We ran DFT (LDA) on a (110) slab of InPu in P4/mmm, #123 (slab thickness = 8.8 Å) and found that its DOS within ~0.2 eV of E$_{F}$ is 3.391 states/eV per atom, its spin polarisation near the Fermi level is 76.24 % and its max. atomic spin moment m$_{s}$ is 5.052 μ_B.

When the (100) surface of LaPt2Zn4 in P42/mnm (11.3 Å film) is calculated with DFT-HSE06 (remark: doubtful), the DOS within ~0.2 eV of E$_{F}$ is 0.503 states/eV per atom.

When a (001) slab of Pt$_{2}$Fe in I4/mmm, #139 (slab thickness = 17.0 Å) is calculated with HSE12s, the DOS within ~0.2 eV of E$_{F}$ is 0.379 states/eV per atom, the spin polarisation near the Fermi level is -29.16 % and the max. atomic spin moment m$_{s}$ is 3.654 μ_B.

We ran TM on a (001) slab of Al$_{2}$AuCa in Cmcm, #63 (slab thickness = 10.5 Å) and found that its DOS within ~0.2 eV of E$_{F}$ is 0.538 states/eV per atom.

When the (001) surface of BaAuGa2 in Cmcm (10.8 Å film) is calculated with WC, the DOS within ~0.2 eV of E$_{F}$ is 0.556 states/eV per atom.

We ran HSE12s on a nanosheet of Sn$_{3}$Se$_{4}$ in R$\bar{3}$m, #166 (2L) (remark: doubtful) and found that its DOS within ~0.2 eV of E$_{F}$ is 0.365 states/eV per atom.

We ran HSE03 on a (001) slab of Ga$_{2}$Pd$_{3}$Mg$_{3}$ in Cmcm, #63 (slab thickness = 6.5 Å) (remark: doubtful) and found that its DOS within ~0.2 eV of E$_{F}$ is 0.250 states/eV per atom.

We ran DFT-r2SCAN on a (100) slab of MoW$_{4}$Si$_{10}$ in C2/m, #12 (slab thickness = 8.3 Å) and found that its DOS within ~0.2 eV of E$_{F}$ is 0.401 states/eV per atom.

We ran DFT-HSE06 on the (100) surface of Hf4Rh3Zn in I4/mmm (6.9 Å film) and found that its DOS within ~0.2 eV of E$_{F}$ is 0.440 states/eV per atom.

We ran HISS on PdZr$_{6}$Se$_{2}$ in P$\bar{6}$2m, #189 and found that its DOS within ~0.2 eV of E$_{F}$ is 0.375 states/eV per atom.

When a (11$\bar{2}$0) slab of Zn$_{2}$MgSrGe$_{2}$ in P$\bar{3}$m1, #164 (slab thickness = 10.7 Å) is calculated with DFT (LDA), the DOS within ~0.2 eV of E$_{F}$ is 0.142 states/eV per atom.

When a (10-11) film of MgZr2 (about 14 Å thick, with Cd for the outermost Mg) is calculated with WC, the DOS within ~0.2 eV of E$_{F}$ is 0.940 states/eV per atom.